KLaCuWO6 [P21/m] by HSE06 -> E_form -2.26 eV/atom
Zn47Cr15Zr2N64 [Cm, no. 8] by r²SCAN -> E_form -0.31 eV/atom
CdHfN2 [R-3m] by r²SCAN+rVV10 -> E_form -1.03 eV/atom
KInGe4Se10 [I-4] by r²SCAN+rVV10 -> E_form -0.46 eV/atom
CsTh2As2P [P-3m1] by r²SCAN+rVV10 -> E_form -1.32 eV/atom
In14CrGe6S28 [P1, no. 1] by r²SCANh -> E_form -0.60 eV/atom
Mg11PtW12O48 [C2, no. 5] by r²SCANh -> E_form -2.53 eV/atom
Cs2NiAl4Si2 [I4/mmm, no. 139] by PBEsol -> E_form -0.21 eV/atom
Y2AcSeS3 [Cmcm, no. 63] by r²SCAN -> E_form -2.39 eV/atom
BeGeSi29N40 [P1, no. 1] by r²SCAN -> E_form -1.22 eV/atom
Zr2O3Te [Pca21] by r²SCAN+rVV10 -> E_form -3.09 eV/atom
GeNb2Mo2S8 [Cmce, no. 64] by r²SCAN+rVV10 -> E_form -1.02 eV/atom
Mg2Zn(CN2)3 [R-3c, no. 167] by r²SCAN -> E_form -0.53 eV/atom
monoclinic HfO2 [P21/c] by r²SCAN+rVV10 -> E_form -3.86 eV/atom; vs experiment: formation enthalpy -1144.7 kJ/mol (monoclinic, 298 K)
Al2Ge2O7 [C2/c, no. 15] by r²SCAN -> E_form -2.44 eV/atom
Y3MgNi2Bi4 [R3m, no. 160] by HSE06+D3 -> E_form -0.82 eV/atom